When monoclinic Bi in C2/m is calculated with r2SCAN, with independent particles, the film's extinction coefficient k at 193 nm is 1.80, the film's refractive index n at 193 nm is 0.91 and the thickness for an optical density of 3 at 193 nm is 63 nm. We ran DFT (r2SCAN) on perovskite-type CdGeO3 and found that its density is 7.54 g/cm³, its energy above competing phases is 82 meV/atom and its cohesive energy is 4.26 eV/atom. As measured, CdGeO3 (diopside type, C2/c) has a density of 5.7 g/cm³ (direct density measurement). When the (110) surface of tetragonal BiScTe (bismuth scandium telluride) in P4/nmm is calculated with r2SCAN+rVV10, the work function is 3.87 eV. We ran DFT (r2SCAN) on tetragonal RuNbN (ruthenium niobium nitride) in P4/nmm (remark: the magnetic order is undecided) and found that its largest atomic moment is 0.06 μB, its magnetisation is 0.02 T, its size of the spin polarisation at Fermi level is 8 % and its lead of parallel spins over the best other order is 0.2 meV per magnetic atom. We ran DFT (r2SCAN) on MgGa5O8 in P4332 and found that its volume is 10.5 Å³ per atom. When Ru2Te3Se in P21 is calculated with hybrid DFT (HSE06), the calculated least direct gap is 1.21 eV, the density is 8.86 g/cm³ and the energy above competing phases is 32 meV/atom. When trigonal ScZr3MoTc7 intermetallic in P3m1 (spin-orbit: if heavy) is calculated with anisotropic Eliashberg theory in r2SCAN, the superconducting temperature by anisotropic Eliashberg theory in r2SCAN, with any correction for spin-orbit coupling is 16.9 K. When a tetragonal RbKNaAlH2F4(110) slab in P4_2/mmc is calculated with r2SCAN+rVV10, the surface energy is 0.53 J/m².